Computed values

the aqueous oxidation of the Si-Ge bond of Si(GeH3)2F-GeH3 (a cluster model of SiGe) by H2O2 (3 further explicit waters, etchant at 1 mol/L, multistep oxidation) was studied in ωB97M-V/C-PCM//B3LYP-D4 (remark: this method missed its lab check), where its Gibbs free energy of association of the separated reactants into the reactant complex at 25 °C equals 25.5 kJ mol⁻¹, its Gibbs free energy change for forming the intermediate adduct from the separated reactants at 25 °C equals 63.7 kJ mol⁻¹, its Gibbs free energy of TS2 (Ge–O bond formation, Si–Ge and O–O bond cleavage) relative to the separated reactants at 25 °C equals 84.5 kJ mol⁻¹ and its Gibbs energy ΔG of the post-reactive complex relative to the reactants at infinite separation (25 °C) equals -409.6 kJ mol⁻¹.
Within r²SCAN-D4/SMD//B3LYP-D4, the aqueous cleavage of the B-O bond of [B(OH)2F-OSiH3]⁻ (a cluster model of borosilicate glass) by water (3 further explicit waters, in pure water, dissociative path) (remark: this method missed its lab check) is found to have a Gibbs free energy of association of the separated reactants into the reactant complex at 25 °C of 2.3 kJ mol⁻¹, a Gibbs energy of the first transition state relative to the separated reactants (B-O breaks, 25 °C) of 49.5 kJ/mol, a G_INT − ΣG(isolated reactants) at 25 °C for the bond-broken intermediate with the vacated site unoccupied of 24.2 kJ mol⁻¹, a ΔG of TS2 vs. separated reactants (B–O formation, 25 °C) of 45.7 kJ mol⁻¹ and a Gibbs energy ΔG of the post-reactive complex relative to the reactants at infinite separation (25 °C) of 13.2 kJ mol⁻¹.
Within r²SCAN-D4/SMD//B3LYP-D4, the aqueous oxidation of the Si-H bond of Si(BH3⁻)(SiH3)(OH)-H (a cluster model of silicon with boron) by H2O2 (one-step oxidation pathway at c_etchant = 1 M, model with 3 additional explicit H₂O) (remark: this method missed its lab check) is found to have a Gibbs free energy of association of the separated reactants into the reactant complex at 25 °C of 18.4 kJ mol⁻¹, a free energy barrier from the separated reactants at 25 °C for forming Si–O and H–O bonds and breaking Si–H and O–O bonds with transfer of 4 H of 71.2 kJ mol⁻¹ and a Gibbs energy ΔG of the post-reactive complex relative to the reactants at infinite separation (25 °C) of -420.4 kJ mol⁻¹.
Within r²SCAN-D4/SMD//B3LYP-D4, the aqueous cleavage of the Si-O bond of Si(OH)3-OGe(OH)3 (a cluster model of SiGe's oxide) by HF with H3O⁺ (3 further explicit waters, etchant at 1 mol/L, its parts already together, associative path) (remark: this method missed its lab check) is found to have a Gibbs free energy of association of the separated reactants into the reactant complex at 25 °C of 10.4 kJ mol⁻¹, a ΔG‡(TS1) vs. separated reactants (Si–F formation + H transfer, 25 °C) of 50.1 kJ mol⁻¹, a relative Gibbs energy of intermediate 1 (adduct, 25 °C, separated reactants = 0) of 21.1 kJ mol⁻¹, a ΔG of the second intermediate vs. separated reactants (adduct, 25 °C) of 16.1 kJ mol⁻¹, a free energy of the third transition state (Si-O bond breaking) with respect to the isolated reactants at 25 °C of 28.0 kJ mol⁻¹ and a Gibbs energy ΔG of the post-reactive complex relative to the reactants at infinite separation (25 °C) of -1.5 kJ mol⁻¹.
Within ωB97M-V/SMD//B3LYP-D4, the splitting of the SiH-Si bond by OH⁻ beneath the dimer of a water-solvated nine-atom Si(100) cage with dangling bonds saturated by hydrogen (microsolvated by 3 extra waters, 1 mol/L etchant, associative route) (remark: this method missed its lab check) is found to have a Gibbs free energy of association of the separated reactants into the reactant complex at 25 °C of 31.3 kJ mol⁻¹, a G(TS1) − G(separated reactants) for Si–O formation at 25 °C of 49.3 kJ mol⁻¹, a relative Gibbs energy of intermediate 1 (adduct, 25 °C, separated reactants = 0) of 30.0 kJ mol⁻¹, a Gibbs free energy of TS2 (Si–Si bond cleavage) relative to the separated reactants at 25 °C of 46.4 kJ mol⁻¹, a ΔG(IM2) relative to isolated reactants (bond cleaved, new group on central atom, T = 25 °C) of 26.7 kJ mol⁻¹ and a Gibbs free energy of TS3 (H transfer) relative to the separated reactants at 25 °C of 34.9 kJ mol⁻¹.
Within r²SCAN-D4/SMD//B3LYP-D4, the aqueous oxidation of the Si-Si bond of SiH3-SiH3 (a cluster model of silicon) by H2SO5 (3 extra explicit H2O, preassociated etchant at 1 mol/L, concerted oxidation) (remark: this method missed its lab check) is found to have a Gibbs free energy of association of the separated reactants into the reactant complex at 25 °C of 28.2 kJ mol⁻¹, a Gibbs energy of the transition state relative to the separated reactants (2 Si-O bonds form, Si-Si breaks, O-O breaks and 2 H transfers, 25 °C) of 82.9 kJ/mol and a Gibbs energy ΔG of the post-reactive complex relative to the reactants at infinite separation (25 °C) of -461.5 kJ mol⁻¹.
Within ωB97M-V/SMD//B3LYP-D4, the aqueous oxidation of the Si-As bond of Si(OH)3-AsH2 (a cluster model of arsenic-doped silicon) by H2O2 (stepwise oxidative pathway, 1 M etchant, 3 added explicit waters) (remark: this method missed its lab check) is found to have a Gibbs free energy of association of the separated reactants into the reactant complex at 25 °C of 17.8 kJ mol⁻¹, a relative Gibbs energy of intermediate 1 (adduct, 25 °C, separated reactants = 0) of 74.2 kJ mol⁻¹, a ΔG of the second intermediate vs. separated reactants (adduct, 25 °C) of 57.5 kJ mol⁻¹, a Gibbs energy of the third transition state relative to the separated reactants (As-O forms, Si-As breaks, O-O breaks and H transfer, 25 °C) of 96.6 kJ/mol and a Gibbs energy ΔG of the post-reactive complex relative to the reactants at infinite separation (25 °C) of -385.0 kJ mol⁻¹.
Within PBE0-D3(BJ)/SMD//B3LYP-D4, the aqueous cleavage of the Si-Si bond of SiH(OH)-SiH2 in the ring SiH(OH)(SiH2)4 (a cluster model of amorphous silicon) by F⁻ (microsolvated by 3 extra waters, 1 mol/L etchant, associative route) (remark: this method missed its lab check) is found to have a Gibbs free energy of association of the separated reactants into the reactant complex at 25 °C of 24.0 kJ mol⁻¹, a G(TS1) − G(separated reactants) for Si–F formation at 25 °C of 38.2 kJ mol⁻¹, a relative Gibbs energy of intermediate 1 (adduct, 25 °C, separated reactants = 0) of 37.3 kJ mol⁻¹, a Gibbs free energy of TS2 (Si–Si bond cleavage) relative to the separated reactants at 25 °C of 43.6 kJ mol⁻¹, a ΔG(IM2) relative to isolated reactants (bond cleaved, new group on central atom, T = 25 °C) of 34.5 kJ mol⁻¹ and a Gibbs free energy of TS3 (H transfer) relative to the separated reactants at 25 °C of 32.8 kJ mol⁻¹.
the aqueous cleavage of the Si-N bond of Si(NH2)3-N(CH3)2 (a cluster model of SiCN) by water (3 further explicit waters, in pure water, associative path) was studied in PBE0-D3(BJ)/SMD//B3LYP-D4 (remark: this method missed its lab check), where its Gibbs free energy of association of the separated reactants into the reactant complex at 25 °C equals -2.0 kJ mol⁻¹, its G(TS1) − G(separated reactants) for Si–O formation at 25 °C equals 55.2 kJ mol⁻¹, its Gibbs free energy change for forming the intermediate adduct from the separated reactants at 25 °C equals -11.0 kJ mol⁻¹, its Gibbs energy of the Si–N cleavage transition state (TS2) at 25 °C measured from the reactants at infinite separation equals -9.7 kJ mol⁻¹ and its Gibbs energy ΔG of the post-reactive complex relative to the reactants at infinite separation (25 °C) equals -54.1 kJ mol⁻¹.
Within ωB97M-V/SMD//B3LYP-D4, the aqueous cleavage of the In-O bond of In(OH)2(H2O)-OGa(OH)2(H2O) (a cluster model of an oxide of In, Ga, Zn or Sn, such as IGZO or ITO) by H3PO4 (plus 3 explicit H2O, etchant conc. 1 M, route beginning with attachment of the incoming group to the metal) (remark: this method missed its lab check; includes the metal's uptake of water; the metal may hold too few waters; forms with a further bridge, which can be much lower, were left out) is found to have a Gibbs free energy of association of the separated reactants into the reactant complex at 25 °C of -84.2 kJ mol⁻¹, a G(TS1) − G(separated reactants) for In–O formation at 25 °C of -49.5 kJ mol⁻¹, a relative free energy ΔG of IM1 at 25 °C (bond still intact, new ligand other than water at the metal centre, separated reactants taken as zero) of -67.4 kJ mol⁻¹, a Gibbs free energy of TS2 (2 H transfers) relative to the separated reactants at 25 °C of -62.0 kJ mol⁻¹, a Gibbs free energy of the second intermediate (bond intact, new non-water ligand on the metal) relative to the separated reactants at 25 °C of -93.9 kJ mol⁻¹ and a free energy of the third transition state (In-O bond breaking) with respect to the isolated reactants at 25 °C of -45.2 kJ mol⁻¹.
aqueous-phase Si–O bond scission by HF + H₃O⁺ in the SiO₂ model cluster Si(OSiH₃)₂(OCH₃)-OSiH₃ (3 additional explicit water molecules, 1 M preassociated etchant, associative pathway) was studied in ωB97M-V/C-PCM//B3LYP-D4 (remark: this method missed its lab check), where its Gibbs free energy of association of the separated reactants into the reactant complex at 25 °C equals 21.3 kJ mol⁻¹, its ΔG_TS1 vs. isolated reactants (Si–F bond making plus 3 H transfers, T = 25 °C) equals 61.5 kJ mol⁻¹, its relative Gibbs energy of intermediate 1 (adduct, 25 °C, separated reactants = 0) equals 30.4 kJ mol⁻¹, its Gibbs free energy of TS2 (2 H transfers) relative to the separated reactants at 25 °C equals 54.6 kJ mol⁻¹, its ΔG of the second intermediate vs. separated reactants (adduct, 25 °C) equals 43.2 kJ mol⁻¹ and its free energy of the third transition state (Si-O bond breaking) with respect to the isolated reactants at 25 °C equals 41.3 kJ mol⁻¹.
Within ωB97M-V/C-PCM//B3LYP-D4, Si-Si scission by OH⁻(aq) (Si model cluster: Si(SiH₃)₂(OH)-SiH₃) (microsolvated by 3 extra waters, 1 mol/L etchant, associative route) (remark: this method missed its lab check) is found to have a Gibbs free energy of association of the separated reactants into the reactant complex at 25 °C of -19.6 kJ mol⁻¹, a ΔG‡(TS1) vs. separated reactants (Si–O formation + H transfer, 25 °C) of 32.9 kJ mol⁻¹, a relative Gibbs energy of intermediate 1 (adduct, 25 °C, separated reactants = 0) of 3.2 kJ mol⁻¹, a Gibbs free energy of TS2 (Si–Si bond cleavage) relative to the separated reactants at 25 °C of 20.1 kJ mol⁻¹, a ΔG(IM2) relative to isolated reactants (bond cleaved, new group on central atom, T = 25 °C) of -5.6 kJ mol⁻¹ and a Gibbs free energy of TS3 (H transfer) relative to the separated reactants at 25 °C of -3.3 kJ mol⁻¹.